compound	case	method	remark	quadrupole coupling C_Q of ⁶⁷Zn [MHz]
a-In–Ga–Zn–O with cation ratio In:Ga:Zn = 1:3:2	Zn atom (bonded to 4 O; 3.03 Å from the defect) at interstitial H (charge +1; as a hydroxyl; nearest metals Zn at 2.5 Å, In at 2.7 Å, Zn at 2.8 Å, Ga at 3.0 Å and Zn at 3.0 Å)	HSE06 on r²SCAN geometries	such values missed their lab check; a learned potential made the glass	19.5
amorphous InGaZnO4	Zn atom (bonded to 5 O; to 4 O without the defect; 3.49 Å from the defect) at interstitial H (charge +1; as a hydroxyl; nearest metals Zn at 2.5 Å, Zn at 2.5 Å, In at 2.6 Å, Zn at 2.7 Å and Ga at 3.1 Å)	LAK on r²SCAN geometries	such values missed their lab check; a learned potential made the glass; includes a lasting rearrangement of the glass	23.2